| Crystal | Space group | System | Theory | Remark | Result |
|---|---|---|---|---|---|
| β-silicon nitride | - | Ta at an interstitial site, charge -2, spin 1/2, about C1 symmetry, nucleus: Si with 4 N at 1.83 to 1.93 Å, 2.85 Å from the atom with the most spin | PBEsol on HSE06 geometries | a lower, rearranged state exists; the isotropic part lacks core polarization | isotropic ²⁹Si hyperfine coupling a 30.6 MHz; axial ²⁹Si hyperfine coupling b (A∥ = a + 2b) 1.21 MHz |
| hydroxylated α-Al2O3 substrate, (0001) face, bridging OH site density 15.3 nm⁻² | - | reaction (O)2AlMe* + H2O → (O)2Al(OH)* + CH4 (co-reactant's ligand exchange; following O-H* + AlMe3 → O-AlMe2* + CH4 and then O-H* + O-AlMe2* → (O)2AlMe* + CH4; the grafted Al is bonded to one Al, two O and one OH of the surface), 1.37 nm² cell | transition-state theory on RPBE//r²SCAN+rVV10 | r2SCAN+rVV10 missed its lab check on barriers; a higher saddle may lie on the way | log10 of the rate of crossing the barrier in s⁻¹ (from the gas at 1 Torr, per free site, 100 °C) -14.6; log10 of the rate of crossing the barrier in s⁻¹ (from the gas at 1 Torr, per free site, 200 °C) -11.2; log10 of the rate of crossing the barrier in s⁻¹ (from the gas at 1 Torr, per free site, 300 °C) -8.9; log10 of the rate of crossing the barrier in s⁻¹ (from the gas at 1 Torr, per free site, 400 °C) -7.3; log10 of the rate constant of crossing the barrier in s⁻¹ (from the adsorbed state, 100 °C) -7.5; log10 of the rate constant of crossing the barrier in s⁻¹ (from the adsorbed state, 200 °C) -3.4 |
| atomic C adsorbed on Al/Ni-terminated NiAl(110) precovered with 4.3 CO per nm² | - | 0.94 nm² cell | rev-vdW-DF2 | - | net Bader charge on the adsorbate -1.82 e; work function change on adsorption 0.00 eV; highest harmonic wavenumber of the adsorbate 738 cm-1 |
| diamond (carbon) | - | Al on a lattice site, charge -1, no free-carrier scattering | r²SCAN + T-matrix and Boltzmann transport | this method missed its lab check on dopants that give free carriers | threshold defect concentration (lowering the lattice thermal conductivity at 300 K by 10%) 1.8e+18 cm⁻³; threshold defect concentration (lowering the lattice thermal conductivity at 300 K by 50%) 3.1e+19 cm⁻³ |
| amorphous Ga2O3 | - | Ga atom (bonded to 6 O; 3.77 Å from the defect) at interstitial H (charge -1; as H on metal; nearest metals Ga at 1.6 Å, Ga at 2.1 Å, Ga at 2.8 Å, Ga at 2.8 Å and Ga at 3.5 Å) | HSE06 on r²SCAN geometries | such values missed their lab check; a learned potential made the glass; usually not the lowest form at this charge; the sign means little, as η is near 1 | quadrupole coupling C_Q of ⁷¹Ga -18.8 MHz |
| gas-phase dissociative electron attachment e⁻ + RhCp(CNMe) → Rh(CNMe)⁻ + Cp | - | CNMe: methyl isocyanide | r²SCAN-D4//ωB97X-D3(BJ) | not checked against measurements; a ground state's spin is unsure | thermochemical threshold energy at 0 K 2.04 eV |
| RhBr3 (rhodium(III) bromide) | C2/m | - | RPBE//rev-vdW-DF2 | not checked against measurements; has imaginary modes | formation energy (from solid Rh and Br₂ gas) -0.40 eV per atom |
| SiH3OH on the Ru/Si-terminated CsCl-type RuSi(110) surface | - | - | RPBE//rev-vdW-DF2 | the same calculation in rev-vdW-DF2 missed its lab check on binding energies | harmonic free energy of adsorption at 10 Pa (200 °C) 0.20 eV; harmonic free energy of adsorption at 10 Pa (300 °C) 0.46 eV; harmonic free energy of adsorption at 10 Pa (400 °C) 0.71 eV |
| gaseous GeH2FCl | - | name: chlorofluorogermane | ωB97M-V without VV10//ωB97X-D3(BJ) | not checked against measurements | mean static electronic polarizability 6.60 Å³ |
| aqueous cleavage of the Si-O bond of Si(OH)2-O in the ring Si(OH)2O(SiH2O)2 (a cluster model of strained SiO2) by water | - | 3 further explicit waters, in pure water, associative path | r²SCAN-D4/SMD//B3LYP-D4 | this method missed its lab check | Gibbs energy of the reactant complex relative to the separated reactants (25 °C) 8.6 kJ/mol; Gibbs energy of the first transition state relative to the separated reactants (Si-O forms, 25 °C) 46.2 kJ/mol; Gibbs energy of the first intermediate relative to the separated reactants (adduct, 25 °C) 42.6 kJ/mol; Gibbs energy of the second intermediate relative to the separated reactants (adduct, 25 °C) 68.4 kJ/mol; Gibbs energy of the product complex relative to the separated reactants (25 °C) -0.2 kJ/mol |
| SnO2 (P42/mnm) with Nb on 4.17% of the Sn sites (1.1×10²¹ cm⁻³) | - | periodic array of neutral dopants, at the undoped r2SCAN lattice, no spin-orbit coupling | TASK on r²SCAN geometries | not checked against measurements; dopant states pin the Fermi level, so the carrier count is an estimate | Fermi level above the conduction band edge 0.259 eV |
| monoclinic hafnium oxide | - | O monovacancy complexed with a Nb dopant on a Hf site, on the O site with 3 Hf neighbours at a mean 2.08 Å, net spin 1 μB at charge +2 and 0 μB at charge +1 | HISS | a lower electronic state was found; such values missed their lab check | emission width at 0 K (electron capture at charge +2) 0.48 eV |
| wurtzite GaN containing 4.17 at.% antimony relative to total cations | - | stress-free, one quasi-random Ga46Sb2N48 cell | r2SCAN | not checked against measurements | lattice constant a 3.201 Å; lattice constant c 5.233 Å |
| 4H-silicon carbide | - | Co dopant on a Si site, 4H polytype, charge -2, spin 3/2, on the hexagonal site of Si, about C3v symmetry, nucleus: Si with 4 C at 1.82 to 1.91 Å, 3.07 Å from the atom with the most spin, mean of 3 alike | r²SCAN on HSE06 geometries | the isotropic part lacks core polarization | isotropic ²⁹Si hyperfine coupling a -4.47 MHz; axial ²⁹Si hyperfine coupling b (A∥ = a + 2b) -0.51 MHz |
| electron-impact ion-pair formation from gas-phase V(O)H3 giving rearranged VH3⁺ and O⁻ | - | - | B2GP-PLYP-D3(BJ)//ωB97X-D3(BJ) | not checked against measurements | thermochemical threshold energy at 0 K 12.16 eV |
| disordered RuO2 layer on Ru(0001), with 3.8 OH per nm² (a model of ruthenium's native oxide) | - | tricarbonyl(trimethylenemethane)ruthenium adsorbed on a full inhibitor layer of butanethiol (bound by BuSH + OH* → C4H9S* + H2O; 3.8 per nm²), 1.57 nm² cell | r²SCAN+rVV10 | not checked against measurements; one patch of a glass that a learned potential made | molecular adsorption energy (negative if bound) -0.64 eV |
| bond-breaking step SiH4* → SiH3* + hydrogen adatom on molybdenum (110) with a preadsorbed (CH3)3CN density of 1.7 nm⁻² | - | 1.75 nm² cell | harmonic transition-state theory on optB88-vdW//rev-vdW-DF2 | the same calculation in rev-vdW-DF2 missed its lab check on clean surfaces' barriers; no saddle was found on the path | log10 of the reaction probability per collision from the gas (300 °C, if the layer doesn't block it) 0.0 |
| 1T-titanium diselenide | - | r2SCAN structure | r²SCAN + SOC | without dispersion, so weakly bound layers or chains may lie too far apart; it has a gap, or nearly one, in some functional, so may be no metal; the lattice has imaginary phonons at 295 K in one or more functionals | mean Fermi velocity 3.82 ×10⁵ m/s |
| low-density amorphous InGaZnO4 (5.24 g/cm³) | - | In atom (bonded to 6 O; 3.86 Å from the defect) at an O vacancy (charge +2; the missing O was bonded to 2 In, 1 Ga and 1 Zn; nearest metals Zn at 1.9 Å, Ga at 2.0 Å, In at 2.3 Å, In at 3.1 Å and In at 3.6 Å) | LAK on r²SCAN geometries | such values missed their lab check, which had only other elements; a learned potential made the glass; includes a lasting rearrangement of the glass | quadrupole coupling C_Q of ¹¹⁵In -198 MHz |
| aqueous cleavage of the Ge-H bond of GeH(GeH3)2-H (a cluster model of germanium) by water (helped by HF) | - | 3 further explicit waters, etchant at 1 mol/L, direct path with no adduct | LC-ωPBE-D3(BJ)/SMD//B3LYP-D4 | this method missed its lab check | Gibbs energy of the reactant complex relative to the separated reactants (25 °C) 23.7 kJ/mol; Gibbs energy of the transition state relative to the separated reactants (Ge-O forms, Ge-H breaks and H transfer, 25 °C) 155.6 kJ/mol; Gibbs energy of the product complex relative to the separated reactants (25 °C) 22.9 kJ/mol |
| α-In2Se3-structured Ga2S3 single layer | - | at -2% biaxial strain, in a form with sixfold metals and the middle anion moved along a lattice vector, on the polar form's lattice | PBEsol | not checked against measurements | energy relative to the polar form 99.86 meV per 5-atom cell |
| bare W(110) slab | - | Mo(CO)6 adsorbed on a full inhibitor layer of 1-hexyne (bound by BuCCH → C6H9* + ½ H2; 5.4 per nm²), 1.48 nm² cell, gas at 10 Pa | transition-state theory on optB88-vdW//r²SCAN+rVV10 | not checked against measurements; with estimated vibrations | log10 of the equilibrium fractional coverage by the intact molecule, ignoring reactions (250 °C) -7.7 |
| gaseous Ta(CH2Ph)Cl4⁺ | - | doublet, cation of: (benzyl)tetrachlorotantalum | ωB97X-D3(BJ) | - | zero-point energy 3.402 eV |
| rutile germanium dioxide | - | Zn at an interstitial site | r2SCAN | - | Bader charge of the Zn atom (defect charge +2) 1.33 e |
| GaN (hexagonal, P63mc) with 2.78% Cd occupancy on the Ga site (1.2×10²¹ cm⁻³) | - | periodic array of neutral dopants, at the undoped r2SCAN lattice, site symmetry 3m | r2SCAN | not checked against measurements | mean nearest-neighbor distance of Cd 2.159 Å; shortest nearest-neighbor distance of Cd 2.149 Å; longest nearest-neighbor distance of Cd 2.163 Å; displacement of Cd from the lattice site 0.03 Å; magnetic moment per dopant 0.87 μB; mean nearest-neighbor distance of the replaced atom in the undoped host 1.948 Å |
| perovskite CaTiO3 with 2 Y for Ti and 1 O vacancy in 8 formula units | - | lowest arrangement found, stress-free, space group P1, pseudocubic axes a ≤ b ≤ c | r²SCAN+rVV10 | this method missed its lab check; the cell is polar, so this may be a frozen ferroelectric's response | soft-mode frequency along a 132 cm-1; soft-mode frequency along b 108 cm-1; soft-mode frequency along c 83 cm-1; soft-mode share of the ionic permittivity along a 0.15; soft-mode share of the ionic permittivity along b 0.06; soft-mode share of the ionic permittivity along c 0.06 |
| Ta (tantalum) | Im-3m | suspended (111)-oriented film, 0.67 nm in thickness,, 7 atomic layers | r2SCAN | magnetic here, unlike the bulk, perhaps spuriously | relaxed interlayer spacing (layers 1 and 2 from the top) 0.723 Å; relaxed interlayer spacing (layers 2 and 3 from the top) 0.799 Å; relaxed interlayer spacing (layers 3 and 4 from the top) 1.034 Å |
| W-doped 180° (010) domain wall (W on the Hf site) in the polar orthorhombic Pca2_1 phase of Hf0.5Zr0.5O2 | - | with the tetragonal pattern kept and the polar layers in register, cations ordered in planes that alternate along c, charge +2, defect at (0, 0, 0) of the non-polar parent's cell, one defect per 53 Å² of wall | PBEsol on r²SCAN+rVV10 geometries | not checked against measurements; the wall slides freely from some places; uncorrected for its images' field, which can attract the wall | binding energy to the wall (positive if they attract) 0.561 eV |
| F substitutional at the S site of freestanding single-layer 1T-SnS2 | - | - | dielectric-dependent range-separated hybrid r²SCAN | such values missed their lab check | transition level above valence band (0/-1) 2.97 eV; transition level below conduction band (0/-1) 0.61 eV; transition level relative to the vacuum level (0/-1) -5.05 eV |
| AlH3(N(CH3)3) adsorbed on Al-terminated RuAl(100) precovered with 1.9 tmm per nm² | - | 1.07 nm² cell, tmm: trimethylenemethane | rev-vdW-DF2 | - | net Bader charge on the adsorbate -0.62 e; work function change on adsorption -0.96 eV; highest harmonic wavenumber of the adsorbate 3055 cm-1 |
| B-site Ti substitutional in a freestanding hexagonal BN sheet | - | - | rev-vdW-DF2 | - | most stable charge with Fermi level in mid gap 0.00 e |
| SrPtGe3 | I4mm | r2SCAN structure | r²SCAN + SOC | - | product ρλ of resistivity and mean free path (constant mean free path, along a) 17.9 ×10⁻¹⁶ Ω m²; product ρλ of resistivity and mean free path (constant mean free path, along c) 20.8 ×10⁻¹⁶ Ω m²; product ρλ of resistivity and mean free path (constant mean free path, from the conductivity's mean over directions) 18.7 ×10⁻¹⁶ Ω m² |